Simulation summary

## bare Ta(110), surface Ta atom (bonded to 2 H and 10 Ta, and to 2 Si of the adsorbate; 0.1 Å above the adsorbate-free surface's top heavy atom) beside reacted Si2H6 (split into H2Si2 (on Ta) and 4 × H (on Ta)), coverage 0.81 per nm²
r2SCAN+rVV10 results
remark: other products may be lower
shortest Ta-H bond distance: 1.99 angstrom
maximum Ta–H bond length: 2.01 angstrom
length of the shortest tantalum–tantalum bond: 2.81 angstrom
longest Ta-Ta bond distance: 3.62 angstrom
minimum substrate–adsorbate bond length d(Ta–Si): 2.57 angstrom
longest Ta–Si(ads) bond length: 2.81 angstrom

## CH2N(ads) → CH2(ads) + N(ads) on NiSi(010) (Ni/Si termination, b < a < c)
RPBE//rev-vdW-DF2 results
activation energy from the adsorbed reactant: 1.35 eV

## distorted cubic TaN(100) without adsorbates, Sn atom (in ClSn; bonded to Cl, and to Ta of the surface) of reacted SnCl4 (split into Cl2Sn (on Ta) and 2 × Cl (on Ta)), coverage 0.65 per nm²
PBEsol ΔSCF on r2SCAN+rVV10 geometries results
remark: its lab check passed, but had no case like this; the thin slab distorts; the surface is metastable, as it has a lower form; the slab is probably too thin, so it may be 0.4 eV off; its calibration, in a metal, may not carry over; other products may be lower
Sn 3d5/2 core-level binding energy (CLBE, Fermi-level reference, aligned to one measured peak): 485.50 eV

## hexagonal 4H-SiC(11-20), initially bare, with I adsorbed at 1.9 per nm², reaction 1/2 I2(g) → I(surface), 1.07 nm² cell
RPBE//r2SCAN+rVV10 results
remark: r2SCAN+rVV10 missed its lab check on metals
mean ΔE_rxn from zero up to this coverage: -0.97 eV

## reaction W((CH3)3CN)2(N(CH3)2)2* → W((CH3)3CN)(N(CH3)2)2* + (CH3)3CN* on Si-terminated tetragonal WSi2(112)
harmonic transition-state theory on rev-vdW-DF2 results
remark: this method missed its lab check on barriers
log10 of the forward rate constant in s⁻¹ at 200 °C: -8.8
log10 of the forward rate constant in s⁻¹ at 300 °C: -5.1
log10 of the forward rate constant in s⁻¹ at 400 °C: -2.4
300 °C reverse rate constant per site at unit coverages, log10(k/s⁻¹): -15.7
log10 of the reactive sticking coefficient at 300 °C: -1.9

## amorphous In-Zn-O with In:Zn = 1:1, O atom (bonded to 3 In; 2.91 Å from the defect) at interstitial H (charge +1; as a hydroxyl; nearest metals In at 2.6 Å, Zn at 2.6 Å, In at 2.6 Å, In at 2.7 Å and In at 3.2 Å)
HSE06 on r2SCAN geometries results
remark: such values missed their lab check; a learned potential made the glass
¹⁷O C_Q: 5.90 MHz

## lone Co adatom on 3% biaxially compressed Cu(100)
r2SCAN+rVV10 results
remark: not checked against measurements
ΔE_hop, easy direction: 0.559 eV
Ea for exchange with a surface atom: 1.168 eV

## Ni (Fm-3m), Mg migration by the vacancy mechanism, path: the lowest for long-range travel, on Ni's site, paired with a vacancy of Ni
RPBE results
remark: this method missed its lab check
diffusion barrier at -1.5% volume change under isotropic (hydrostatic) strain: 1.155 eV
diffusion barrier at +1.5% volume change under isotropic (hydrostatic) strain: 1.094 eV
lowest migration barrier over all orientations under -2% biaxial strain in the (111) plane: 1.176 eV
lowest migration barrier over all orientations under +2% biaxial strain in the (111) plane: 1.082 eV
activation energy for migration in the most favorable orientation, uniaxially stressed along [100] to -1% strain: 1.087 eV
activation energy for migration in the most favorable orientation, uniaxially stressed along [100] to +1% strain: 1.070 eV